Calculated properties

[rev-vdW-DF2] CH3CH2CH* → CH3CH2C* + H* on the Mo/N-terminated β-Mo2N(001) surface (remark: not checked against measurements): energy change of the surface reaction, each species adsorbed on its own = -0.61 eV
[RPBE//r²SCAN+rVV10] Si(100)-(2×1), with one H on each dimer atom, etch step (*Si)SiCl3 + Cl2(g) → *SiCl + SiCl4(g) (Cl2 breaking the last Si-Si back bond; once the site has reacted with 2 HCl), 1.18 nm² cell (remark: not checked against measurements; a ligand bridges two atoms, which the equation doesn't show; other bonds change too): energy of the separated products relative to the separated reactants = -1.61 eV
[optB88-vdW//rev-vdW-DF2] cleavage of adsorbed SiBr3 into adsorbed SiBr2 and one Br adatom on the Si-terminated (021) face of TiSi2 in the C49 structure (lattice constants ordered a < c < b) (remark: not checked against measurements): energy change of the surface reaction, each species adsorbed on its own = -0.65 eV
[RPBE//rev-vdW-DF2] MoO2Cl(ads) → MoO2(ads) + Cl(ads) on the Mo(321) surface (remark: this method puts whole depositions too far uphill): energy change of the surface reaction, each species adsorbed on its own = -1.11 eV
[optB88-vdW//r²SCAN+rVV10] bare TiN(100) slab, reaction [Cl]* + Ru(EtCp)2 → EtCp* + [Cl]Ru(EtCp) (Ru(EtCp)2 = bis(ethylcyclopentadienyl)ruthenium) at a full inhibitor layer of chlorotrimethylsilane (bound by SiMe3Cl → SiC3H9* + Cl*; 2.2 per nm²), less one molecule per cell,, 1.78 nm² surface unit cell (remark: not checked against measurements): reaction energy to the fully separated products, referenced to the separated reactants = 1.83 eV
[RPBE//r²SCAN+rVV10] H-covered Si(001)-2×1, reaction H* + H* → H2(g) (recombinative desorption) at facing atoms of two dimer rows (Si-H and Ge-H), 2.36 nm² cell (remark: not checked against measurements; the path was followed in a higher electronic state): reaction energy, final state = products on the surface before desorption = 1.84 eV, ΔE_des of the gaseous product = -0.04 eV
[RPBE//r²SCAN+rVV10] hydroxylated monoclinic HfO2(-111) with 2.3 terminal and 2.3 bridging OH/nm², reaction O-H* + O-Hf(NEtMe)3* → (O)2Hf(NEtMe)2* + HNEtMe (later ligand exchange; following O-H* + Hf(NEtMe)4 → O-Hf(NEtMe)3* + HNEtMe; the grafted Hf is bonded to two O of the surface), surface cell area 1.31 nm² (remark: not checked against measurements): reaction energy to the separated products = 0.11 eV, best-site reaction energy, products separated = -0.52 eV, reaction energy, final state = products on the surface before desorption = 0.30 eV, ΔE_des of the gaseous product = -0.19 eV
[optB88-vdW//rev-vdW-DF2] surface reaction CH2C(O)O* + O* ⟶ CHC(O)O* + OH* on the Ru(10-15) slab (remark: not checked against measurements): energy change of the surface reaction, each species adsorbed on its own = 0.45 eV
[r²SCAN on r²SCAN+rVV10 geometries] Si2N2O with an amorphous structure, reaction Si-N + H2O → Si-OH + H-N of one molecule with one Si-N bond, at a typical 1.75 Å bond making Si–N–Si angles of 109° and 121°, target Si bonded to 4 N, leaving N to 3 Si (remark: the same calculation in r2SCAN+rVV10 missed its lab check on reaction energies; a learned potential made the glass; the attacked bond doesn't fully break): overall reaction energy from the free gas molecule and guest-free glass to the product (negative if downhill) = 1.35 eV
[r²SCAN+rVV10] amorphous SiO2 surface with an OH density of 4.1 nm⁻², reaction O-H* + (O)2Sn(NMe2)2* → (O)3Sn(NMe2)* + HNMe2 (later ligand exchange; following O-H* + Sn(NMe2)4 → O-Sn(NMe2)3* + HNMe2 and then O-H* + O-Sn(NMe2)3* → (O)2Sn(NMe2)2* + HNMe2; the grafted Sn is bonded to two O of the surface), surface cell area 1.45 nm² (remark: not checked against measurements; may be largely strain; one patch of a glass that a learned potential made): reaction energy to the separated products = 0.59 eV, reaction energy, final state = products on the surface before desorption = -0.87 eV, ΔE_des of the gaseous product = 1.46 eV
[r²SCAN+rVV10//rev-vdW-DF2] the reaction SiCl2I* → SiClI* + Cl* on Si-terminated MnP-type RhSi(011) (axes b < a < c) (remark: not checked against measurements): energy change of the surface reaction, each species adsorbed on its own = -0.67 eV
[rev-vdW-DF2] reaction Ir(EtCp)(cod)* + O* → Ir(cyclo[C(CHCH3)CHCHCHCH])(cod)* + OH* on Ir(111), cod: 1,5-cyclooctadiene (remark: this method puts whole depositions too far uphill): energy change of the surface reaction, each species adsorbed on its own = -2.66 eV
[optB88-vdW//rev-vdW-DF2] the reaction CH3N(CH2)NH2* → CH3N(CH)NH2* + H* on Ni(111) (remark: not checked against measurements): energy change of the surface reaction, each species adsorbed on its own = -0.06 eV
[rev-vdW-DF2//r²SCAN+rVV10] wurtzite-type CoO(0001) surface with a bridging OH coverage of 5.7 nm⁻² (model of the native oxide of Co), reaction O-H* + Hf(NEtMe)4 → O-Hf(NEtMe)3* + HNEtMe (Hf(NEtMe)4 = tetrakis(ethylmethylamido)hafnium), 1.40 nm² surface unit cell (remark: not checked against measurements; this method nearly closes the oxide's gap): reaction energy from the separated reactants to the adsorbed products = -2.67 eV, reaction energy to the fully separated products, referenced to the separated reactants = -2.12 eV, gaseous product desorption energy = 0.55 eV
[rev-vdW-DF2] reaction SiI2CH2CHCH2* → CH2CHCH2* + SiI2* on Si-terminated PtSi(011) (axes b < a < c) (remark: not checked against measurements): energy change of the surface reaction, each species adsorbed on its own = 0.37 eV
[RPBE//rev-vdW-DF2] PO* → O* + P* on Ni/Si-terminated NiSi(111) (remark: not checked against measurements): energy change of the surface reaction, each species adsorbed on its own = -0.69 eV
[r²SCAN+rVV10] organosilica glass (SiCOH) with equimolar CH3 and Si (model composition Si22C22O33H66), reaction Si-O + H2O → Si-OH + H-O of one molecule with one Si-O bond, one typical bond, r = 1.63 Å, θ(Si–O–Si) = 148°, nearest neighbors of attacked Si: 3 O and 1 C, of leaving O: 2 Si (remark: this method missed its lab check on reaction energies; the glass is a bond-switching model): overall reaction energy from the free gas molecule and guest-free glass to the product (negative if downhill) = 0.05 eV
[rev-vdW-DF2] reaction Ti(C6H6)* → Ti* + C6H6* on Si-terminated TiSi(210) (axes b < c < a) (remark: this method puts whole depositions too far uphill): energy change of the surface reaction, each species adsorbed on its own = 1.74 eV
[optB88-vdW//r²SCAN+rVV10] amorphous InGaZnO4 surface with an OH density of 6.9 nm⁻², reaction Ru(tmm)(CO)3 → Ru(tmm)(CO)2* + CO (Ru(tmm)(CO)3 = tricarbonyl(trimethylenemethane)ruthenium) at a full inhibitor layer of (dimethylamino)trimethylsilane (bound by SiMe3(NMe2) + H* → SiC3H9* + C2H7N; 3.4 per nm²), less one molecule per cell,, 1.16 nm² surface unit cell (remark: not checked against measurements; one patch of a glass that a learned potential made; the slab has a lower form): reaction energy from the separated reactants to the adsorbed products = 1.44 eV, reaction energy to the fully separated products, referenced to the separated reactants = 1.40 eV
[r²SCAN+rVV10] ZrO2(-111) (monoclinic phase, bare surface), etch step *ZrBr + HBr(g) → *ZrBr-Br + H (on 1 O) (HBr splitting its H-Br bond; once the site has reacted with 1 HBr), surface unit cell of 1.33 nm² (remark: not checked against measurements; other bonds change too; the product isn't quite the equation's): reaction energy from the separated reactants to the product = -1.13 eV
[optB88-vdW//rev-vdW-DF2] dissociation of adsorbed Al(C2H5)3Br into adsorbed Al(C2H5)3 and Br on the Al/Sc-terminated Al3Sc(111) surface (remark: this method puts whole depositions too far uphill): energy change of the surface reaction, each species adsorbed on its own = -0.38 eV
[r²SCAN+rVV10//rev-vdW-DF2] surface reaction CHCHC* + O* ⟶ CCHC* + OH* on the Rh(211) slab (remark: not checked against measurements; the slab's lower magnetic state isn't used): energy change of the surface reaction, each species adsorbed on its own = 0.18 eV
[optB88-vdW//r²SCAN+rVV10] pristine W(110), reaction Mo(CO)6 → Mo(CO)5* + CO* at a full inhibitor layer of 1,2,4-triazole (bound by triazole → C2H3N3*; 2.7 per nm²), less one molecule per cell,, 1.48 nm² surface unit cell (remark: not checked against measurements): reaction energy from the separated reactants to the adsorbed products = -3.71 eV
[RPBE//rev-vdW-DF2] the reaction CH2C(C)CH2* → CH2CC* + CH2* on Al-terminated θ-CuAl2(001) (remark: not checked against measurements; the surface itself rearranges): energy change of the surface reaction, each species adsorbed on its own = 0.14 eV
[optB88-vdW//rev-vdW-DF2] WOI4* → WI4* + O* on the Si-terminated tetragonal WSi2(112) surface (remark: this method puts whole depositions too far uphill; the surface itself rearranges): energy change of the surface reaction, each species adsorbed on its own = -0.16 eV
[r²SCAN+rVV10//rev-vdW-DF2] the reaction Al(CH3)F* → AlF* + CH3* on Al-terminated RuAl(100) (remark: this method puts whole depositions too far uphill): energy change of the surface reaction, each species adsorbed on its own = 0.78 eV
[r²SCAN+rVV10] β-Si3N4(0001) with 6.0 OH and 6.0 NH per nm², reaction O-H* + Mo(MeCp)(CO)2(NO) → O-Mo(CO)2(NO)* + MeCpH (Mo(MeCp)(CO)2(NO) = dicarbonyl(methylcyclopentadienyl)(nitrosyl)molybdenum), 1.50 nm² cell (remark: not checked against measurements; the slab has a lower form): reaction energy to the fully separated products, referenced to the separated reactants = 0.92 eV
[ωB97M-V//r²SCAN+rVV10] surface-chlorinated rutile-type TiO2(110) with Cl areal densities of 2.6 nm⁻² (terminal) and 2.6 nm⁻² (bridging), etch step *TiCl2 + *O + HF(g) + HF(g) → *TiCl2-F + *O-H + HF(g) (HF splitting its H-F bond over TiCl2 and O, with a second HF as the proton's relay), starting coordination of one Ti at the site: 4 O at 1.83, 1.84, 1.96, 2.01 Å + 2 Cl at 2.47, 2.50 Å, A_cell = 1.15 nm² (remark: not checked against measurements; includes the strain of a crowded layer; other bonds change too; sensitive to the slab's thickness; the product isn't quite the equation's): energy of the separated products relative to the separated reactants = -0.57 eV, energy of reaction from the isolated reactants to the adsorbed products, without desorption = -1.55 eV, energy change on desorption of the gaseous product = 0.98 eV
[r²SCAN+rVV10//rev-vdW-DF2] reaction Al(C2H5)2* + RhCl(CO)2* → Al(C2H5)2Cl* + Rh(CO)2* on the Al/Rh-terminated RhAl(110) surface (remark: this method puts whole depositions too far uphill): energy change of the surface reaction, each species adsorbed on its own = -0.75 eV